1. Al3Ta (I4/mmm), antisite disorder, D022 structure, long-range order parameter 0.00, where 1 is ordered and 0 random: GGA-PBEsol (remark: a cell changed shape, which a film might not allow) N(EF) 0.48 states/(eV atom), ΔE per atom with respect to the ideal crystal 0.210 eV/atom